Simulation summary

crystal & symmetry & system & theory & remark & result \\
\hline
YNbN$_{2}$ & #166 & - & PET-OMAD-S (machine-learned potential) & - & softest optical mode frequency at q = 0 (negative if unstable) 156.6 cm-1 \\
LuScNb2O8 & Cm & on the lattice of LuAlNb2O8 & PBEsol & - & softest optical mode frequency at q = 0 (negative if unstable) 67.44 cm-1 \\
WGe$_{2}$ & #139 & +1% strain along the [110] axis, no transverse cell relaxation & optB88-vdW & - & softest optical mode frequency at q = 0 (negative if unstable) 142.8 cm-1 \\
Ta$_{6}$CN$_{5}$ & #155 & - & PBEsol & - & softest optical mode frequency at q = 0 (negative if unstable) 151.9 cm-1; phonon-limited basal-plane resistivity at 300 K 18.03 μΩ-cm; c-axis electron-phonon resistivity at 300 K 50.41 μΩ-cm; electron-phonon mass enhancement parameter λ 0.237; average distance an electron travels between collisions at 300 K 7.593 nm \\
KLaIn$_{2}$I$_{5}$Cl & #1 & - & r2SCAN & - & softest optical mode frequency at q = 0 (negative if unstable) 27.47 cm-1 \\
Zn$_{6}$Se$_{2}$Te$_{3}$S & #5 & - & r2SCAN & - & softest optical mode frequency at q = 0 (negative if unstable) -86.28 cm-1 \\
Fr$_{2}$PIBr$_{4}$ & #107 & - & PBEsol & - & softest optical mode frequency at q = 0 (negative if unstable) 27.46 cm-1; average electronic part of the relative permittivity 3.833; polarization-averaged long-wavelength refractive index 1.958; Δn (n$_{e}$ − n$_{o}$) -0.152 \\
Ti2Bi & I4/mmm & +3% biaxial strain in the (100) plane & r2SCAN & - & softest optical mode frequency at q = 0 (negative if unstable) 65.24 cm-1 \\
L12 TiIr$_{3}$ & - & at p = 2 GPa & PET-OMAD-S (machine-learned potential) & - & softest optical mode frequency at q = 0 (negative if unstable) 133.1 cm-1 \\
LaAgOSe & #129 & ε_[001] = +1%, uniaxial & PBEsol & - & softest optical mode frequency at q = 0 (negative if unstable) 44.92 cm-1 \\
L12 TiCo$_{3}$ & - & (111)-plane biaxial strain: -3.6%, cell clamped out of plane & PBEsol & doubtful: the cells may be in different spin or electronic states, so their differences needn't come from the stated change & softest optical mode frequency at q = 0 (negative if unstable) 212.9 cm-1 \\
ordered Mg$_{0.5}$Zn$_{0.5}$S & #122 & ε_[110] = +1%, uniaxial & r2SCAN & - & softest optical mode frequency at q = 0 (negative if unstable) 103.6 cm-1 \\
Fr2AsCl5 & I4mm & +0.75% biaxial strain in the (001) plane & r2SCAN & - & softest optical mode frequency at q = 0 (negative if unstable) 29.10 cm-1; average electronic part of the relative permittivity 2.760; polarization-averaged long-wavelength refractive index 1.661; Δn (n$_{e}$ − n$_{o}$) -0.123 \\
CaGe$_{3}$S$_{4}$ & #6 & (010)-plane biaxial strain: +2.4%, cell clamped out of plane & rVV10 & - & softest optical mode frequency at q = 0 (negative if unstable) 37.51 cm-1 \\
NiRh$_{4}$Al$_{5}$ & #83 & - & PBEsol & - & softest optical mode frequency at q = 0 (negative if unstable) 123.6 cm-1 \\
CaZnSi$_{2}$N$_{4}$ & #82 & - & r2SCAN & - & softest optical mode frequency at q = 0 (negative if unstable) 172.9 cm-1; average electronic part of the relative permittivity 4.949; polarization-averaged long-wavelength refractive index 2.225; Δn (n$_{e}$ − n$_{o}$) -0.051 \\
ordered Mg$_{1.75}$Zn$_{0.25}$Ge & #215 & - & HSE06 & - & softest optical mode frequency at q = 0 (negative if unstable) 95.12 cm-1 \\
BaAg$_{4}$La & #216 & - & HSE06 & - & softest optical mode frequency at q = 0 (negative if unstable) 56.13 cm-1 \\
SrCaAuAs & #216 & - & N12-SX & - & softest optical mode frequency at q = 0 (negative if unstable) 68.00 cm-1 \\
MgCd4Te5 & R3m & - & PET-MAD-S 1.6 (machine-learned potential) & - & softest optical mode frequency at q = 0 (negative if unstable) 16.92 cm-1 \\
Ba$_{3}$Zn$_{2}$P$_{4}$ & #12 & - & r2SCAN & - & softest optical mode frequency at q = 0 (negative if unstable) 53.65 cm-1 \\
ordered Mg$_{0.5}$Cd$_{0.5}$S$_{0.5}$Se$_{0.5}$ & #123 & - & HSE06 & - & softest optical mode frequency at q = 0 (negative if unstable) 65.08 cm-1 \\
Hg$_{3}$S$_{2}$Se & #71 & - & MACE-MPA-0 (machine-learned potential) & - & softest optical mode frequency at q = 0 (negative if unstable) -31.80 cm-1 \\
Mg$_{4}$Pt$_{3}$AuGa$_{2}$ & #5 & (001)-plane biaxial strain: +3%, cell clamped out of plane & r2SCAN & - & softest optical mode frequency at q = 0 (negative if unstable) 53.85 cm-1 \\
Sr$_{2}$Cu$_{2}$Zn & #71 & - & PBEsol & - & softest optical mode frequency at q = 0 (negative if unstable) 82.46 cm-1 \\
TiPtAl$_{2}$ & #123 & - & LDA & - & softest optical mode frequency at q = 0 (negative if unstable) 135.0 cm-1 \\
MnRh$_{2}$Al$_{3}$ & #123 & (001)-plane biaxial strain: +1.5%, cell clamped out of plane & HSE06 & - & softest optical mode frequency at q = 0 (negative if unstable) 103.5 cm-1 \\
CsSrCO$_{3}$F & #187 & (11$\bar{2}$0)-plane biaxial strain: +1.5%, cell clamped out of plane & PBEsol & - & softest optical mode frequency at q = 0 (negative if unstable) 81.93 cm-1; average electronic part of the relative permittivity 2.567; polarization-averaged long-wavelength refractive index 1.602 \\
Rb$_{2}$NaZnF$_{6}$ & #139 & using the K$_{2}$NaZnF$_{6}$ cell parameters & r2SCAN & - & softest optical mode frequency at q = 0 (negative if unstable) 103.1 cm-1 \\
zinc-blende BeSe & F-43m & -2.4% biaxial strain in the (111) plane & GFN1-xTB (tight binding) & - & softest optical mode frequency at q = 0 (negative if unstable) 569.9 cm-1 \\
CGe2Si5 & I-42m & +0.75% shear strain between [110] and [001] & r2SCAN & - & softest optical mode frequency at q = 0 (negative if unstable) 158.0 cm-1 \\
SrY$_{3}$Zn$_{2}$ & #123 & - & PBEsol & - & softest optical mode frequency at q = 0 (negative if unstable) 60.21 cm-1; phonon-limited basal-plane resistivity at 300 K 73.28 μΩ-cm; c-axis electron-phonon resistivity at 300 K 360.0 μΩ-cm; electron-phonon mass enhancement parameter λ 0.678; average distance an electron travels between collisions at 300 K 1.925 nm \\